First-principles data

formula	space group	functional	remark	formation energy [eV per atom]
Zn$_4$CaSe$_4$Te	Imm2	LAK	doubtful: it includes the strain energy of another functional's geometry	-1.01
BeBaSbH	P3m1	HSE06	doubtful: it includes the strain energy of another functional's geometry	-0.72